* surface reaction CHCCH_ads → CHC_ads + CH_ads over Rh(100): optB88-vdW//rev-vdW-DF2 (remark: not checked against measurements) reaction energy (each species adsorbed separately) -0.63 eV
* a-La$_2$Hf$_2$O$_7$, reaction La-O + HF → La-F + H-O of one molecule with one La-O bond, one La–O bond (2.43 Å, chosen for a low saddle-point energy), La under attack 5-fold coordinated by O, leaving O shared by 1 Hf and 2 La at 118° and 129° to the bond: r2SCAN+rVV10 (remark: this method missed its lab check on reaction energies; a learned potential made the glass; other bonds change too; the search is unsure in glasses with a metal; the molecule falls apart with no barrier; the attacked bond doesn't fully break) reaction energy (from the free gas and the empty glass, negative if favourable) -1.92 eV
* a-Al$_2$O$_3$ with a surface fluorine concentration of 7.2 at./nm², etch step *AlF + *O + HF(g) + H2O(g) → *AlF-F + *O-H + H2O(g) (HF splitting its H-F bond over AlF and O, with H2O as the proton's relay), at a site with one Al whose initial F bond is 1.78 Å and whose O bonds are 1.80, 1.88, 1.88 and 1.88 Å, lateral cell area 1.11 nm²: RPBE//r2SCAN+rVV10 (remark: not checked against measurements; a surface atom is also pulled from its site; one patch of a glass that a learned potential made; one site of one small amorphous model; the surface is metastable, as it has a lower form) reaction energy (from the separated reactants to the separated products) -1.26 eV, reaction energy (from the separated reactants to the adsorbed products, before desorption) -1.76 eV, desorption energy of the gaseous product 0.49 eV
* the reaction ZrCp2* → Zr(Cp)* + (Cp)* on Al-terminated D023-ZrAl3(110): rev-vdW-DF2 (remark: this method puts whole depositions too far uphill) reaction energy (each species adsorbed separately) -0.43 eV
* CCHCHCC(ads) → CHCHCC(ads) + C(ads) on mixed-terminated (Al/Ru) RuAl(110): rev-vdW-DF2 (remark: not checked against measurements) reaction energy (each species adsorbed separately) 0.17 eV
* bond scission of adsorbed Ni(CO)$_2$ that gives Ni(CO)* and CO* on the Al-terminated (100) surface of NiAl: r2SCAN+rVV10//rev-vdW-DF2 (remark: this method puts whole depositions too far uphill) reaction energy (each species adsorbed separately) -0.20 eV
* bond scission of adsorbed Al(CH$_2$CHCH$_2$)(C$_2$H$_5$)$_2$ that gives Al(CH$_2$CHCH$_2$)(C$_2$H$_5$)* and C$_2$H$_5$* on the Al-terminated (10-11) surface of Ni$_2$Al$_3$: r2SCAN+rVV10//rev-vdW-DF2 (remark: this method puts whole depositions too far uphill) reaction energy (each species adsorbed separately) -0.58 eV
* bond scission in adsorbed CH$_2$CHCC yielding CHCHCC* + H* on the Si/Ti-terminated (131) plane of the C54 polymorph of TiSi$_2$ (Miller indices for a < b < c): r2SCAN+rVV10//rev-vdW-DF2 (remark: not checked against measurements) reaction energy (each species adsorbed separately) 0.26 eV
* organosilicate glass (SiCOH) with CH2 as a quarter of its bridges (modelled as Si32C16O48H32), reaction Si-C + CH3OH → Si-OCH3 + H-C of one molecule with one Si-C bond, at one 1.86 Å bond picked as typical, with the attacked Si bonded to 2 O and 2 C, and the leaving C to 2 H and 2 Si at angles of 108°, 110° and 118° to the bond: rev-vdW-DF2 on r2SCAN+rVV10 geometries (remark: the same calculation in r2SCAN+rVV10 missed its lab check on reaction energies; the glass is a bond-switching model) reaction energy (from the free gas and the empty glass, negative if favourable) -0.35 eV
* elementary step SiH$_4$* → SiH$_3$* + H* on the Si termination of tetragonal WSi$_2$(112) at 18.5 nm⁻² W precoverage, 1.24 nm² of surface per periodic cell: RPBE//rev-vdW-DF2 (remark: not checked against measurements; an adsorbed state may be short-lived; it may split as it lands; the layer is metastable) reaction energy (each species adsorbed separately) -1.00 eV
* reaction SiH4* + Cl* → SiH3* + HCl* on Si-terminated MnP-type RhSi(011) (axes b < a < c) precovered with 8.8 Cl per nm², 1.58 nm² of surface per periodic cell: RPBE//rev-vdW-DF2 (remark: not checked against measurements) reaction energy (each species adsorbed separately) 0.16 eV
* otherwise clean InAs(110), reaction Cl* + H* → HCl(g) (recombinative desorption) at two top atoms that face each other across a trough (In-Cl and As-H), 1.57 nm² cell: rev-vdW-DF2//r2SCAN+rVV10 (remark: not checked against measurements) reaction energy (to the separated products) 0.89 eV, reaction energy (to the adsorbed products, before desorption) 0.41 eV, desorption energy of the gaseous product 0.48 eV
* H-terminated Ge(001)-(2×1) except at the reaction site, reaction SiH2CH3* + H* → SiH2* + CH4(g) (elimination from an adsorbed fragment; the group's CH3 leaves with the other site's H) at the two atoms of one dimer (Ge-SiH2CH3 and Ge-H), cell cross-section 2.56 nm² parallel to the surface: HSE06-D3(BJ)//r2SCAN+rVV10 (remark: not checked against measurements) reaction energy (to the separated products, at the best site found) 1.02 eV
* HCOOH* + O* → HCOO* + OH* on Mo(110) (6.2 O/nm² precoverage), 1.12 nm² of surface per periodic cell: optB88-vdW//rev-vdW-DF2 (remark: not checked against measurements) reaction energy (each species adsorbed separately) -0.37 eV
* SiCl$_3$N(CH$_3$)$_2$* decomposition to N(CH$_3$)$_2$* and SiCl$_3$* over the Si-terminated (210) facet of HfSi (lattice parameters ordered b < c < a): r2SCAN+rVV10//rev-vdW-DF2 (remark: not checked against measurements) reaction energy (each species adsorbed separately) -1.06 eV
* SiF$_2$CH$_3$* → SiFCH$_3$* + F* on Co/Si-terminated CoSi$_2$(110): RPBE//rev-vdW-DF2 (remark: not checked against measurements) reaction energy (each species adsorbed separately) 0.28 eV
* the reaction CF3C(O)CC(CF)O* → CC(O)CC(CF3)O* + F* on Al/Cu-terminated θ-CuAl2(101): r2SCAN+rVV10//rev-vdW-DF2 (remark: not checked against measurements) reaction energy (each species adsorbed separately) -2.39 eV
* silicon-rich hydrogenated amorphous silicon nitride (SiN:H) with 13% H (modelled as Si52N56H16), reaction Si-H + HCl → Si-Cl + H2 of one molecule with one Si-H bond, at one 1.5 Å bond picked for a low transition state and for a low product, with the attacked Si bonded to 1 H, 2 N and 1 Si, and the leaving H to 1 Si: r2SCAN+rVV10 (remark: this method missed its lab check on reaction energies; the glass is a bond-switching model) reaction energy (from the free gas and the empty glass, with the by-product removed to the gas, negative if favourable) -1.29 eV
* reaction Al(CH3CH(CH2)CH3)3Cl* + Cu* → Al(CH3CH(CH2)CH3)2Cl* + Cu(CH3CH(CH2)CH3)* on Al/Cu-terminated η2-CuAl(001) (axes b < c < a): rev-vdW-DF2 (remark: this method puts whole depositions too far uphill) reaction energy (each species adsorbed separately) -0.87 eV
* non-crystalline SiO$_2$ with 4.1 F atoms per square nanometre, etch step (*O)SiF3 + CF3(g) → *O• + SiF3(CF3)(g) (CF3• breaking the last Si-O back bond, from the Si side; once the site has reacted with 2 HF), site with one Si atom initially bonded to three F (1.56, 1.57, 1.57 Å) and one O (1.60 Å), 1.45 nm² surface cell: r2SCAN+rVV10 (remark: not checked against measurements; one patch of a glass that a learned potential made; one site of one small amorphous model; other bonds change too; the surface is metastable, as it has a lower form) reaction energy (from the separated reactants to the separated products) 2.98 eV, reaction energy (from the separated reactants to the adsorbed products, before desorption) 2.41 eV, desorption energy of the gaseous product 0.57 eV
* Si$_{0.5}$Ge$_{0.5}$(100)-(2×1), with one F on each dimer atom, etch step F(g) → F (on its neighbour Si), with none of the surface's bonds parted (the first reaction of F• near the Ge-Si back bond of (*Ge)(*Si)GeF2; once the site has reacted with 1 F2), near the site: one Si atom starts bonded to Si at 2.34, Si at 2.36, Si at 2.38, Ge at 2.40 Å, 1.22 nm² cell: RPBE//r2SCAN+rVV10 (remark: not checked against measurements; its electronic state is in doubt; one random arrangement of the alloy) reaction energy (from the separated reactants to the product) -2.92 eV
* otherwise clean AlN(10-10) surface, reaction H* + H* → H2(g) (recombinative desorption) at two top atoms that face each other across a trough (Al-H and N-H), cell cross-section 1.23 nm² parallel to the surface: HSE06-D3(BJ)//r2SCAN+rVV10 (remark: not checked against measurements) reaction energy (to the separated products) 1.47 eV, reaction energy (to the adsorbed products, before desorption) 1.15 eV, desorption energy of the gaseous product 0.31 eV
* amorphous Si3N4 with 4.3 F and 4.3 NH per nm², etch step (*N)2SiF2 + Cl(g) → (*N)SiClF2 + *N• (Cl• breaking the Si-N back bond, from the Si side; once the site has reacted with 1 HF), Si site with initial d(Si–F) = 1.58, 1.58 Å and d(Si–N) = 1.73, 1.74 Å, 1.16 nm² supercell: RPBE//r2SCAN+rVV10 (remark: not checked against measurements; its edge-sharing tetrahedra may be unusually reactive; one patch of a glass that a learned potential made; one site of one small amorphous model; the product is barely a minimum; the surface is metastable, as it has a lower form; without the halogen atom's spin-orbit coupling) reaction energy (from the separated reactants to the product) 0.27 eV
* surface reaction Ta(CH$_3$O)$_5$(NH$_3$)* → Ta(CH$_3$O)$_5$* + NH$_3$* on the N termination of ε-phase TaN(10-11): r2SCAN+rVV10//rev-vdW-DF2 (remark: this method puts whole depositions too far uphill) reaction energy (each species adsorbed separately) -1.34 eV